Formula	Space group	Case	Functional	Remark	Result
germanium	-	phosphorus–arsenic complex (P_{Ge}–As_{Ge}), at the measured lattice, charge 0, C3v symmetry, local vibrational mode: the only one, 2-fold degenerate	r²SCAN	-	harmonic vibrational frequency 387 1/cm; harmonic frequency calculated in the 64-atom host supercell with one k-point 396 1/cm
reaction TiCpCl* → TiCl* + (Cp)* on Si/Ti-terminated C54-TiSi2(131) (axes a < b < c)	-	-	harmonic transition-state theory on rev-vdW-DF2	this method missed its lab check on barriers; the saddle has no imaginary mode on a rigid slab; the surface itself rearranges; DFT didn't follow the whole path	log10 of the forward rate constant in s⁻¹ at 200 °C -2.2; log10 of the forward rate constant in s⁻¹ at 300 °C 0.4; log10 of the forward rate constant in s⁻¹ at 400 °C 2.2; base-10 logarithm of the per-site reverse rate constant in s⁻¹ at 300 °C and unit coverages 7.5
gas-phase ion-pair formation e⁻ + Hf(OMe)4(NMe3) → Hf(OMe)3(NMe3)⁺ + OCH3⁻ + e⁻	-	-	B2GP-PLYP-D3(BJ)//ωB97X-D3(BJ)	not checked against measurements	minimum energy thermochemically required for the reaction at 0 K 7.48 eV
wurtzite AlN	P63mc	Sc on Al's site next to a vacancy of Al, charge -2, spin 1/2, about C1 symmetry, nucleus: Al with 4 N at 1.87 to 1.90 Å, 1.87 Å from the atom with the most spin, the lower in isotropic coupling's size of 2 such	HSE06	-	²⁷Al quadrupolar coupling constant 4.00 MHz; EFG asymmetry parameter η 0.74; ∫(ρ↑ − ρ↓) dV over the atom's Voronoi cell 0.000 electrons; Ns↑ − Ns↓ in the atom's PAW sphere -0.003 electrons; p contribution to the site's PAW-sphere spin magnetisation -0.005 electrons; atomic d spin population ρd (PAW sphere) 0.004 electrons
La-doped HfO2/SiO2 on Si(001)	-	Si dangling bond (backed by two Si and one O) with added F (charge 0; 0.2 Å into the amorphous SiO2 from the Si/SiO2 interface at the channel's lower face; nearest its centre are F at 0.8 Å, Si at 0.8 Å and O at 2.0 Å) in a stack	PBEsol on HSE06 geometries	atoms' shifts narrowly missed their lab check; one small model of the interface	change in initial-state Si 2p binding energy caused by the defect at one atom 3.9 Å from its centre 0.03 eV; change in initial-state O 1s binding energy caused by the defect at one atom 4.0 Å from its centre -0.06 eV; initial-state ΔBE(Si 2p) due to the defect (avg. of 3 atoms, 4.2 Å from defect center) 0.02 eV; change in initial-state Si 2p binding energy caused by the defect at one atom 4.3 Å from its centre 0.03 eV; defect-induced O 1s BE shift without final-state effects (one atom 4.3 Å from the defect center, lower signed value of the 2 site types there) -0.04 eV; defect-induced ΔEB(O 1s) (initial state, one atom 4.3 Å from the defect center, higher of 2 distinct values there) 0.03 eV
baddeleyite-type hafnium(IV) oxide	-	hydrogen–tantalum complex (H_{i}–Ta_{Hf}), total magnetic moment 0 μB for q = +2 and 1 μB for q = +1, metastable configuration at q = +1	HSE06	one charge is never the lowest (negative U); the pair isn't bound at some charges; from an extrapolated curve; such barriers missed their lab check, and real ones can be far lower	classical e⁻ capture barrier (CCD curve crossing, q_initial = +2) 0.08 eV
atomic F on Si-terminated Mo3Si(110) with 5.9 F per nm² preadsorbed	-	cell cross-section 1.35 nm^2	rev-vdW-DF2	-	shortest F-Si distance (adsorbate F, surface Si) 1.68 Å; shortest F-Mo distance (adsorbate F, surface Mo) 2.44 Å
interstitial H near the interface of amorphous Al2O3 on ZnO(11-20)	-	2.3 Å into the ZnO from interface 1, bonded to 1 O at charge +1, bonded to 2 Zn at charge -1	HSE06	one site in one model; a metastable level; this method missed its lab check	0/-1 CTL relative to the ZnO VBM 1.54 eV; Ec − E(0/-1), ZnO 0.98 eV; (0/-1) charge transition level above the VBM of amorphous Al2O3 1.28 eV; trap depth below the conduction band of amorphous Al2O3, 0/-1 transition 4.16 eV
vapor-phase ligand metathesis of WHCl5 with BH3 giving WH2Cl4 and BH2Cl	-	-	r2SCAN-D4//ωB97X-D3(BJ) (ωB97X-V for some structures)	not checked against measurements	singlet TS enthalpy at 298 K with respect to the isolated reactants (step 2 of 2) -69.8 kJ/mol
non-crystalline La2Si2O7	-	reaction Si-O + H2S → Si-SH + H-O of one molecule with one Si-O bond, attack on Si with 4 O ligands, at one bond of length 1.61 Å selected for a low TS, leaving O attached to 1 Si and 2 La at 99° and 109° relative to the bond	transition-state theory on r2SCAN+rVV10	not checked against measurements; a learned potential made the glass; other bonds change too; the search is unsure in glasses with a metal; the attacked bond doesn't fully break; no tunnelling or back reaction	log10(r/s⁻¹) for the per-bond rate r at 400 °C and an equilibrium gas pressure of 1 bar -7.7; log10(r/s⁻¹) for the per-bond rate r at 900 °C and an equilibrium gas pressure of 1 bar -2.5
amorphous In-Zn-O with In:Zn = 2:1	-	O atom (bonded to 2 In and 2 Zn; 2.79 Å from the defect) at an O vacancy holding one H (charge +1; as H on metal; the missing O was bonded to 3 In and 1 Zn; nearest metals In at 1.9 Å, In at 2.3 Å, In at 2.3 Å, Zn at 2.7 Å and In at 3.3 Å)	r²SCAN	such values missed their lab check; a learned potential made the glass	¹⁷O QCC (C_Q) 1.85 MHz; EFG asymmetry parameter η 0.74
tetragonal SrTiO3	I4/mcm	Pd on Ti's site, charge -2, spin 1, about Ci symmetry	PBEsol on HSE06 geometries	some of the distortion may be the host's own	total oxygen spin population 0.61 electrons; total palladium spin population 1.19 electrons; total strontium spin population -0.01 electrons; total titanium spin population 0.21 electrons